{"compound": "zinc-blende ZnTe", "system": "platinum on the zinc site (Pt_Zn)", "method": "DD-RSH-CAM", "shortest Pt–Te separation, defect charge +1 [Å]": 2.59, "off-center displacement of Pt (charge state +1) [Å]": 0.17, "shortest Pt–Te separation, defect charge 0 [Å]": 2.60, "off-center displacement of Pt (charge state 0) [Å]": 0.24, "shortest Pt–Te separation, defect charge -1 [Å]": 2.59, "off-center displacement of Pt (charge state -1) [Å]": 0.10}